DFT results

MgZn5STe3Se2 (Pm) / HSE06 / cell volume per atom: 26.0 Å³/atom